optB86b-vdW on r2SCAN geometries gives dissolved Li in Re in P63/mmc (remark: the same calculation in r2SCAN missed its lab check on differences between solutes) an equilibrium activation energy of diffusion by vacancies, from its most stable site of 4.85 eV. optB86b-vdW on r2SCAN geometries predicts that dissolved Sc in Ru in P63/mmc (remark: the same calculation in r2SCAN missed its lab check on differences between solutes) has an equilibrium activation energy of diffusion by vacancies, from its most stable site of 4.76 eV. PBEsol on r2SCAN geometries gives Ir solute in Ag in Fm$\bar{3}$m (remark: the same calculation in r2SCAN missed its lab check on differences between solutes) an equilibrium activation energy of diffusion by vacancies, from its most stable site of 2.50 eV. optB86b-vdW on r2SCAN geometries predicts that Na solute in Os in P6$_{3}$/mmc (remark: the same calculation in r2SCAN missed its lab check on differences between solutes) has an equilibrium activation energy of diffusion by vacancies, from its most stable site of 5.79 eV. r2SCAN gives Y solute in Ir in Fm$\bar{3}$m (remark: this method missed its lab check on differences between solutes) an equilibrium activation energy of diffusion by vacancies, from its most stable site of 3.69 eV. RPBE on r2SCAN geometries predicts that dissolved Os in Cu in Fm-3m (remark: the same calculation in r2SCAN missed its lab check on differences between solutes) has an equilibrium activation energy of diffusion by vacancies, from its most stable site of 2.39 eV. r2SCAN gives dissolved Ni in Ti in P63/mmc (remark: this method missed its lab check on differences between solutes; this route is in doubt) an equilibrium activation energy of diffusion by vacancies, from its most stable site of 3.08 eV. r2SCAN predicts that dissolved V in Hf in P63/mmc (remark: this method missed its lab check on differences between solutes) has an equilibrium activation energy of diffusion by vacancies, from its most stable site of 3.20 eV. RPBE on r2SCAN geometries gives K solute in Mo in Im$\bar{3}$m (remark: the same calculation in r2SCAN missed its lab check on differences between solutes) an equilibrium activation energy of diffusion by vacancies, from its most stable site of 3.51 eV. optB86b-vdW on r2SCAN geometries predicts that Sn solute in W in Pm$\bar{3}$n (remark: the same calculation in r2SCAN missed its lab check on differences between solutes) has an equilibrium activation energy of diffusion by vacancies, from its most stable site of 5.95 eV. PBEsol on r2SCAN geometries predicts that Cd solute in Nb in Im$\bar{3}$m (remark: the same calculation in r2SCAN missed its lab check on differences between solutes) has an equilibrium activation energy of diffusion by vacancies, from its most stable site of 3.32 eV.